Computed values

- ordered NiGa₀.₇₅Al₀.₂₅ in Im-3m, cubic: r²SCAN enthalpy of formation -0.44 eV per atom
- Ca₂Hf₃O₈ in P-1, triclinic: HSE06 enthalpy of formation -3.46 eV per atom